compound  symmetry  case  method  remark  result
diamond cubic Si  -  substitutional magnesium, M$_{tot}$ = 1 μ_B at q = -1, M$_{tot}$ = 0 μ_B at q = -2  HSE06  such values missed their lab check  Franck–Condon shift d$_{FC}$ in charge state -1, from the geometry of charge state -2 0.15 eV; Huang–Rhys factor on the q = -1 potential energy surface, starting from the q = -2 structure 5.8; effective phonon frequency ħΩ for charge state -1 in the -1/-2 configuration coordinate diagram 26 meV; Franck–Condon shift d$_{FC}$ in charge state -2, from the geometry of charge state -1 0.16 eV; Huang–Rhys factor on the q = -2 potential energy surface, starting from the q = -1 structure 5.6; effective phonon frequency ħΩ for charge state -2 in the -1/-2 configuration coordinate diagram 29 meV
Al3 Zr1  Pm-3m  Zr randomly substituted for Al, defect-to-lattice-site ratio 5.8:100, corresponding to 8% of the aluminum positions  r²SCAN on PBEsol geometries  -  approximate Zr share of the projected DOS at the Fermi level 81 %; approximate Al share of the projected DOS at the Fermi level 19 %
gas-phase reaction Y(OSiMe3)3 → Y(OSiMe3)2 + OSiMe3  -  -  ωB97M(2)//PBE0-D3(BJ)  not checked against measurements  BDE at 298 K 533.1 kJ/mol
the aqueous cleavage of the Si-O bond of Si(OSiH3)(OH)2-OSiH3 (a cluster model of SiO2) by HF  -  no further explicit waters, etchant at 1 mol/L, associative path  DLPNO-CCSD(T)/CBS//B3LYP-D4 plus ωB97M-V/SMD solvation  this method missed its lab check  G$_{rel}$ of the reactant complex (RC) at 25 °C, with the infinitely separated reactants set to zero 11.7 kJ/mol; G(TS1) − G(separated reactants) for Si–F bond formation with H transfer at 25 °C 110.8 kJ/mol; free energy of the adduct intermediate relative to the isolated reactants at 25 °C 14.6 kJ/mol; Gibbs energy of the Si–O cleavage/H-transfer transition state TS2 at 25 °C relative to the reactants at infinite separation 107.2 kJ/mol; ΔG(separated reactants → product complex) at 25 °C -0.8 kJ/mol